Calculated properties

r²SCAN run on CMoNNb in P2₁/m finished: density of states within about 0.2 eV of the Fermi level = 0.400 states/eV per atom
optB88-vdW run on GaPt₆Sb in Fm3̄m finished: density of states within about 0.2 eV of the Fermi level = 0.456 states/eV per atom